Computed values

Within r2SCAN molecular dynamics, one impact of a neutral 25 eV He atom on clean (100) surface of tungsten (0 K slab, normal-incidence trajectory whose line lies 1.63 Å from one W at the top and 1.06 Å from another W 1.5 Å under the top) (remark: one trajectory, not a mean) is found to have a minimum over time of the distance from the projectile to the nearest W atom of 1.04 Å and a highest recoil energy among the slab's tungsten atoms of 1.76 eV.